Simulation summary

formula  symmetry  system  theory  remark  lowest optical phonon frequency at Γ (imaginary shown as negative) [cm^-1]
BaTi₂O₅  C2, #5  -  PBEsol  -  70.58
Rh₂Co₃Ni  C2/m, #12  -  PBEsol  -  132.0
Hg₃ZnSeTe₃  Pmm2, #25  -  Stillinger-Weber (force field)  -  39.80
In2Te  Cmcm  +2% biaxial strain in the (100) plane, other dimensions held  PET-OMAD-S (machine-learned potential)  -  17.47
A15 V₃Ga  -  keeping the V₃Al lattice  MACE-MPA-0 (machine-learned potential)  -  -76.26
wurtzite LiCl  -  -  PBEsol  -  71.06
WNi₆Zn  P4/mmm, #123  (001) in-plane biaxial strain of +2%, no out-of-plane cell relaxation  PBEsol  -  129.1
InAsSSe₃  P1, #1  -  PBEsol  -  41.84
InP  P42/mnm  -  BLYP  -  28.10
Sn₅GeSi₃C  Cm, #8  biaxially strained by -3% in the (001) plane  PBEsol  -  45.29
Ca₃Cd₂As₄  C2/m, #12  -  PBEsol  -  61.66
TiMn₂Ga  Fm-3m, #225  -  r2SCAN  doubtful  183.2